Calculated properties

Calculations on EuRh(PO4)2 [C2/m] with r²SCAN yield a V_zz at the Rh nucleus of 5.28 ×10²¹ V/m², an EFG asymmetry parameter η at the Rh site of 0.98, a V_zz at the P nucleus of -1.98 ×10²¹ V/m² and an EFG asymmetry parameter η at the P site of 0.21.
Calculations on SrPb2O2Br2 [C2/m] with r2SCAN+rVV10 shifted to the HSE06 gap yield a refractive index at 589 nm nearly normal to the bc plane of 2.12, a principal refractive index at 589 nm (axis inclined 8° to c) of 2.15 and a refractive index n along [010] at λ = 589 nm of 2.21.